Computed values

## gallium arsenide (GaAs), O_As defect, charge -1, O relaxed off the site, no free-carrier scattering, 1e20 defects/cm³
PBEsol (partly with r²SCAN force constants) + T-matrix and Boltzmann transport results
remark: the same calculation in r2SCAN missed its lab check on dopants that give free carriers; the defect's scattering is probably a little low; from a small supercell, whose images affect the defect strongly; rough, as an atom is too loosely held to be harmonic
mean phonon-defect scattering rate τ⁻¹ at a frequency of 0.5 THz: 64 ns⁻¹
mean phonon-defect scattering rate τ⁻¹ at a frequency of 1 THz: 22 ns⁻¹
mean phonon-defect scattering rate τ⁻¹ at a frequency of 1.5 THz: 22 ns⁻¹
mean phonon-defect scattering rate τ⁻¹ at a frequency of 2 THz: 57 ns⁻¹
mean phonon-defect scattering rate τ⁻¹ at a frequency of 3 THz: 85 ns⁻¹
mean phonon-defect scattering rate τ⁻¹ at a frequency of 4 THz: 100 ns⁻¹

## bixbyite In2O3, B_In defect, C2-symmetric In site, neutral, B relaxed off the site, like an interstitial beside a vacancy, 1e20 defects/cm³
r²SCAN + T-matrix and Boltzmann transport results
remark: this method missed its lab check
mean phonon-defect scattering rate τ⁻¹ at a frequency of 0.5 THz: 0.19 ns⁻¹
mean phonon-defect scattering rate τ⁻¹ at a frequency of 1 THz: 3.3 ns⁻¹
mean phonon-defect scattering rate τ⁻¹ at a frequency of 1.5 THz: 25 ns⁻¹
mean phonon-defect scattering rate τ⁻¹ at a frequency of 2 THz: 98 ns⁻¹
mean phonon-defect scattering rate τ⁻¹ at a frequency of 3 THz: 130 ns⁻¹
mean phonon-defect scattering rate τ⁻¹ at a frequency of 4 THz: 120 ns⁻¹

## 4H-SiC, W_Si defect, 4H polytype, quasi-cubic (k) Si site, charge +2, no free-carrier scattering, 1e20 defects/cm³
PBEsol (partly with r²SCAN force constants) + T-matrix and Boltzmann transport results
remark: the same calculation in r2SCAN missed its lab check on dopants that give free carriers; the defect's scattering is probably a little low; from a small supercell, whose images affect the defect strongly
mean phonon-defect scattering rate τ⁻¹ at a frequency of 2 THz: 5.0 ns⁻¹
mean phonon-defect scattering rate τ⁻¹ at a frequency of 3 THz: 120 ns⁻¹
mean phonon-defect scattering rate τ⁻¹ at a frequency of 4 THz: 590 ns⁻¹
mean phonon-defect scattering rate τ⁻¹ at a frequency of 6 THz: 120 ns⁻¹
mean phonon-defect scattering rate τ⁻¹ at a frequency of 8 THz: 90 ns⁻¹
mean phonon-defect scattering rate τ⁻¹ at a frequency of 12 THz: 96 ns⁻¹

## Si, Na_i defect, charge +1, no free-carrier scattering, 1e20 defects/cm³
HSE06 (partly with r²SCAN force constants) + T-matrix and Boltzmann transport results
remark: the same calculation in r2SCAN missed its lab check on dopants that give free carriers
mean phonon-defect scattering rate τ⁻¹ at a frequency of 1 THz: 0.035 ns⁻¹
mean phonon-defect scattering rate τ⁻¹ at a frequency of 1.5 THz: 0.20 ns⁻¹
mean phonon-defect scattering rate τ⁻¹ at a frequency of 2 THz: 0.72 ns⁻¹
mean phonon-defect scattering rate τ⁻¹ at a frequency of 3 THz: 6.2 ns⁻¹
mean phonon-defect scattering rate τ⁻¹ at a frequency of 4 THz: 44 ns⁻¹
mean phonon-defect scattering rate τ⁻¹ at a frequency of 6 THz: 120 ns⁻¹

## aluminum nitride (AlN), Co_Al defect, neutral, 4 unpaired electrons, 1e20 defects/cm³
HSE06 (partly with r²SCAN force constants) + T-matrix and Boltzmann transport results
remark: the same calculation in r2SCAN missed its lab check; leaves out scattering by the defect's spin or reorientation
mean phonon-defect scattering rate τ⁻¹ at a frequency of 2 THz: 0.40 ns⁻¹
mean phonon-defect scattering rate τ⁻¹ at a frequency of 3 THz: 3.2 ns⁻¹
mean phonon-defect scattering rate τ⁻¹ at a frequency of 4 THz: 30 ns⁻¹
mean phonon-defect scattering rate τ⁻¹ at a frequency of 6 THz: 130 ns⁻¹
mean phonon-defect scattering rate τ⁻¹ at a frequency of 8 THz: 73 ns⁻¹
mean phonon-defect scattering rate τ⁻¹ at a frequency of 12 THz: 71 ns⁻¹

## beta-Ga2O3, O vacancy, threefold (two octahedral Ga neighbors) O site, charge +2, no free-carrier scattering, 1e20 defects/cm³
PBEsol (partly with r²SCAN force constants) + T-matrix and Boltzmann transport results
remark: the same calculation in r2SCAN missed its lab check on dopants that give free carriers; the defect's scattering is probably a little low; a lower structure may have been missed; this charge state may not be the stable one
mean phonon-defect scattering rate τ⁻¹ at a frequency of 1.5 THz: 21 ns⁻¹
mean phonon-defect scattering rate τ⁻¹ at a frequency of 2 THz: 180 ns⁻¹
mean phonon-defect scattering rate τ⁻¹ at a frequency of 3 THz: 110 ns⁻¹
mean phonon-defect scattering rate τ⁻¹ at a frequency of 4 THz: 120 ns⁻¹
mean phonon-defect scattering rate τ⁻¹ at a frequency of 6 THz: 150 ns⁻¹

## α-Al2O3 (space group R-3c), Mn on Al's site, charge +1, 3 unpaired electrons, no free-carrier scattering, 1e20 defects/cm³
PBEsol (partly with r²SCAN force constants) + T-matrix and Boltzmann transport results
remark: the same calculation in r2SCAN missed its lab check on dopants that give free carriers; the defect's scattering is probably a little low; leaves out scattering by the defect's spin or reorientation
mean phonon-defect scattering rate τ⁻¹ at a frequency of 2 THz: 0.17 ns⁻¹
mean phonon-defect scattering rate τ⁻¹ at a frequency of 3 THz: 1.0 ns⁻¹
mean phonon-defect scattering rate τ⁻¹ at a frequency of 4 THz: 4.0 ns⁻¹
mean phonon-defect scattering rate τ⁻¹ at a frequency of 6 THz: 43 ns⁻¹
mean phonon-defect scattering rate τ⁻¹ at a frequency of 8 THz: 62 ns⁻¹
mean phonon-defect scattering rate τ⁻¹ at a frequency of 12 THz: 71 ns⁻¹

## cubic BAs, Si_i defect, charge +2, no free-carrier scattering, 1e20 defects/cm³
r²SCAN + T-matrix and Boltzmann transport results
remark: this method missed its lab check on dopants that give free carriers
mean phonon-defect scattering rate τ⁻¹ at a frequency of 1.5 THz: 0.27 ns⁻¹
mean phonon-defect scattering rate τ⁻¹ at a frequency of 2 THz: 0.94 ns⁻¹
mean phonon-defect scattering rate τ⁻¹ at a frequency of 3 THz: 7.7 ns⁻¹
mean phonon-defect scattering rate τ⁻¹ at a frequency of 4 THz: 82 ns⁻¹
mean phonon-defect scattering rate τ⁻¹ at a frequency of 6 THz: 120 ns⁻¹
mean phonon-defect scattering rate τ⁻¹ at a frequency of 8 THz: 88 ns⁻¹